{"formula": "Fe2CoPt3Ni2", "sg": "Cmmm", "xc": "DFT (PBEsol)", "volume [Å³/atom]": 12.6}